Computed values

## orthorhombic zinc metasilicate (Ibam, No. 72)
r2SCAN-L results
remark: doubtful: it includes the strain energy of another functional's geometry
ΔH_f: -2.32 eV per atom
observed: ZnSiO3 (phase not stated): formation enthalpy = -1260 kJ/mol, or -2.612 eV/atom (298 K)

## orthorhombic B2C2Mg (Pnnm, No. 58)
r2SCAN+D3(BJ)-ATM results
ε_s: 11.8

## rhombohedral Cl6GeNa2Pb (R3, No. 146)
DFT (PBEsol) results
remark: without LO-TO splitting
ω_max(Γ): 240 cm^-1

## orthorhombic distrontium copper trioxide (Immm, No. 71), under biaxial strain of -1.2% in the (001) plane
LAK results
density of states within about 0.2 eV of the Fermi energy: 0.117 states/eV per atom

## tetragonal CN2Nb2Ti (I4mm, No. 107)
DFT (PBEsol) results
atomic volume: 10.3 Å3/atom

## tetragonal ordered Mg0.8Zn0.2O (I4/mmm, No. 139), P = 6 GPa
PBEsol+D3(BJ) results
computed direct band gap: 3.956 eV

## trigonal GaIn2P3 (P3m1, No. 156)
r2SCAN meta-GGA results
min. optical phonon freq. at Γ (imag. as negative): 38.46 cm^-1

## trigonal ordered MgSe0.5Te0.5 (P3m1, No. 156), under biaxial strain of -1% in the (0001) plane
LMBJ results
computed E_g: 2.87 eV